DFT results

| formula | symmetry | theory | bulk modulus B_0 [GPa] |
|---|---|---|---|
| W3Mo3Ni2 | P4mm | DFT-HSE06 | 280 |